Calculated properties

| Formula | System | Functional | Remark | Result |
|---|---|---|---|---|
| thermal ALD of rhodium on Rh(100) from (1,5-cyclooctadiene)(cyclopentadienyl)rhodium and H₂O | doses: 10 Pa for 2 s then 100 Pa for 10 s, with 5 s purges, cod: 1,5-cyclooctadiene | a mean-field microkinetic model on rev-vdW-DF2 (worse than guessing on published processes) | this model missed its lab check; the model has no sink for the precursor's carbon, so any that stays limits growth; saturation is unsure, as dense layers rebuild the surface; rests on which adsorbates are assumed to crowd each other; the precursor may go on decomposing, so the real window may end far lower; the film may be impure | low-temperature edge of the ALD window for temperatures scanned from 50 to 400 °C 250 °C |
| thermal ALD of Cu on Cu(111) from Cu(hfac)2, then CH3CH2I, then H2 | doses: 10 Pa for 2 s then 100 Pa for 10 s then 100 Pa for 10 s, with 5 s purges, hfac: hexafluoroacetylacetonate | a mean-field microkinetic model on r²SCAN+rVV10//rev-vdW-DF2 (worse than guessing on published processes) | this model missed its lab check; the precursor already loosens a ligand as it lands; the model has no sink for the precursor's carbon, so any that stays limits growth; the window has gaps | low-temperature edge of the ALD window for temperatures scanned from 50 to 400 °C 100 °C |
| thermal atomic layer deposition of Pt on Pt(111) using Pt(CH₃)₂(CO)₂, O₂ and NH₃, pulsed in that order | doses: 10 Pa for 2 s then 100 Pa for 10 s then 100 Pa for 10 s, with 5 s purges | a mean-field microkinetic model on r²SCAN+rVV10//rev-vdW-DF2 (worse than guessing on published processes) | this model missed its lab check; the model has no sink for the precursor's carbon, so any that stays limits growth; saturation is unsure, as dense layers rebuild the surface | low-temperature edge of the ALD window for temperatures scanned from 50 to 400 °C 275 °C |
| thermal ALD of Ru on Ru(10-11) from RuCp2, then O2 | doses: 10 Pa for 2 s then 100 Pa for 10 s, with 5 s purges | a mean-field microkinetic model on r²SCAN+rVV10//rev-vdW-DF2 (worse than guessing on published processes) | this model missed its lab check; the model has no sink for the precursor's carbon, so any that stays limits growth; saturation is unsure, as dense layers rebuild the surface; the window has gaps | low-temperature edge of the ALD window for temperatures scanned from 50 to 400 °C 225 °C |
| thermal-mode ALD W on W(110) (precursor: W(C₆H₆)₂, co-reactant: N₂O) | doses: 10 Pa for 2 s then 100 Pa for 10 s, with 5 s purges | a mean-field microkinetic model on rev-vdW-DF2 (worse than guessing on published processes) | this model missed its lab check; the model has no sink for the precursor's carbon, so any that stays limits growth; saturation is unsure, as dense layers rebuild the surface; rests on which adsorbates are assumed to crowd each other; the precursor may go on decomposing, so the real window may end far lower; the film may be impure | low-temperature edge of the ALD window for temperatures scanned from 50 to 400 °C 400 °C |
| thermal ALD of NiSi on Ni/Si-terminated NiSi(010) (axes b < a < c) from NiCl2, then SiH3N(CH3)2 | doses: 10 Pa for 2 s then 100 Pa for 10 s, with 5 s purges | a mean-field microkinetic model on RPBE//rev-vdW-DF2 (worse than guessing on published processes) | this model missed its lab check; growth may be false or begin too cold, as the functionals may put it too far downhill; growth from the precursor alone may be false; some by-products' volatility is assumed; saturation is unsure, as dense layers rebuild the surface; a dose's limit may be the assumed depth at some temperatures | low-temperature edge of the ALD window for temperatures scanned from 50 to 400 °C 100 °C; T_max of the ALD window (temperature scan from 50 to 400 °C) 175 °C |
| thermal ALD of TiN on N/Ti-terminated TiN(100) from Ti(N(CH3)2)3Cp, then N2H4 | doses: 10 Pa for 2 s then 100 Pa for 10 s, with 5 s purges | a mean-field microkinetic model on optB88-vdW//rev-vdW-DF2 (worse than guessing on published processes) | this model missed its lab check; the model lacks some of a nitride's states, so a lack of growth may be false; growth from the precursor alone may be false; the model has no sink for the precursor's carbon, so any that stays limits growth | low-temperature edge of the ALD window for temperatures scanned from 50 to 400 °C 325 °C |
| thermal ALD of Ni on Ni(111) using nickelocene followed by O₂ and then H₂ | doses: 10 Pa for 2 s then 100 Pa for 10 s then 100 Pa for 10 s, with 5 s purges | a mean-field microkinetic model on optB88-vdW//rev-vdW-DF2 (worse than guessing on published processes) | this model missed its lab check; the model has no sink for the precursor's carbon, so any that stays limits growth; the window has gaps; near this end, the cycles swing, perhaps falsely, and their mean is taken | low-temperature edge of the ALD window for temperatures scanned from 50 to 400 °C 125 °C |